## tetragonal LaPdSb2 in P4/nmm, on the lattice of UPdSb2
PBEsol+D3(BJ) results
DOS near E_F (about ±0.4 eV): 0.591 states/eV per atom

## Cu2GaAsSe4 in I-4
HSE06 results
formation energy: -0.31 eV per atom

## triclinic C12H4N2Te2 in P-1
r2SCAN results
calculated smallest direct gap: 0.639 eV

## tetragonal Zr8In4Cd3Ga in I4/mmm, -1% uniaxial strain along [001]
rMS-RPBEl results
DOS near E_F (about ±0.4 eV): 0.717 states/eV per atom